Si–N bond scission by aqueous HF/H$_{3}$PO$_{4}$ in the SiN_x model cluster Si(NHSiH$_{3}$)$_{2}$(OH)-NHSiH$_{3}$ (3 further explicit waters, etchant at 1 mol/L, its parts already together, an alternative to the lowest path found, associative path) was studied in LC-ωPBE-D3(BJ)/SMD//B3LYP-D4 (remark: this method missed its lab check; ωB97M-V's Si-N barriers are far below those from measured etch rates), where its Gibbs free energy of activation ΔG‡ at 25 °C for the greatest climb from the reactants or any previously reached minimum equals 46.4 kJ mol⁻¹.
Within PBE0-D3(BJ)/SMD//B3LYP-D4, the wet chemical oxidation of the Si-Si bond in silicon (cluster model SiH$_{2}$(OH)-SiF$_{3}$) by aqueous HO$_{2}$⁻ (3 further explicit waters, etchant at 1 mol/L, multistep oxidation) (remark: this method missed its lab check) is found to have a Gibbs free energy of activation ΔG‡ at 25 °C for the greatest climb from the reactants or any previously reached minimum of 23.2 kJ mol⁻¹ and a log10 of the per-bond transition state theory rate in s⁻¹ at 25 °C in 1 M etchant of 8.7.